When Cr in solid solution in tetragonal CuAl2 (copper dialuminide) [I4/mcm] (rich conditions defined by equilibrium with the elemental solids or by vacancy formation energies falling to zero, other intermetallic or compound phases disregarded) is calculated with PBEsol on r²SCAN geometries (remark: the same calculation in r2SCAN missed its lab check; this route is in doubt), the equilibrium E_a for Al-vacancy-assisted diffusion from the ground-state site, Cu-rich is 1.88 eV and the Al-rich equilibrium activation enthalpy of diffusion via V_Al, with its most stable site as the zero of energy is 2.69 eV.